Calculated properties

At the r2SCAN+rVV10 level, a neutral B atom on In's site in clean InAs(110) (1.57 nm² cell) shows a bond-averaged d(B–host) for B in the surface atomic layer of 2.06 Å, an avg. B-host bond length (B in atomic layer 2) of 2.16 Å, a mean distance from B in the third atomic layer to its bonded host neighbours of 2.17 Å, an average B–host bond length in the fourth layer of 2.18 Å and a mean B-host bond distance (B in the 6th atomic layer) of 2.18 Å.